At the PW91 level, the (001) rock-salt scandium nitride surface in Fm$\bar{3}$m, #225 (13.4 Å slab) (remark: doubtful) shows a workfunction of 3.3 eV. According to r²SCAN, the (11$\bar{2}$0) barium disilicide surface in P6/mmm, #191 (4.1 Å slab) (remark: doubtful: it includes the strain energy of another functional's geometry) has a surface energy σ of 0.5 J m-2. According to GGA-PBE, the (001) surface of Ta2VC3 in Immm (4.7 Å film) has a nearest-neighbor distance averaged over all atoms of 2.137 Å, an extent of the slab's atomic coordinates along the surface normal of 3.061 Å and a shortest nearest-neighbor distance of 2.095 Å. According to GGA-PBEsol, substitutional S on the Sb site in K$_5$CuSb$_2$ in R$\bar{3}$m, #166 (ε$_{biaxial}$ = +1.2%, strain plane (0001) in the ordered-cell basis, doping level 1/8) has a lattice constant a of 5.961 Å, a cell parameter along the c axis of 27.64 Å, a mean shortest interatomic distance from the doping site of 2.157 Å and a ΔV/V (per-atom volumes) of -0.548 %. According to HSE06+D3(BJ), P substituting for C (site 6 of 6) in TiSiC2 in P3m1 (1 in 24) has a calculated largest spacing between adjacent energy levels near the Fermi level of 1.197 eV and a calculated HOMO-LUMO gap of 0.000 eV. According to PET-OMat-S+D3(BJ) (machine-learned potential), ordered In$_{0.75}$Ga$_{0.25}$Se$_{0.25}$S$_{0.75}$ in Pm, #6 has a G$_{Hill}$ of 16.40 GPa, a Hill Young's modulus E$_H$ of 41.60 GPa, a highest Γ-point phonon frequency of the simulation cell of 309.4 cm⁻¹ and an excess enthalpy over a mechanical mixture of Pm In$_3$GaSe$_4$ and Pm In$_3$GaS$_4$ of 3.878 meV per atom. According to GGA-PBEsol, LiCoOSe in R3m, #160 has a lattice constant a of 3.143 Å, a cell parameter along the c axis of 17.31 Å, a mass density of 5.409 g/cm³, a nearest-neighbor distance averaged over all atoms of 2.077 Å and a shortest nearest-neighbor distance of 1.970 Å. At the GGA-PBEsol level, the (100) AuPS$_4$ surface in I$\bar{4}$, #82 (16.4 Å slab) (remark: doubtful: it includes the strain energy of another functional's geometry) shows a surface energy σ of -0.1 J m-2.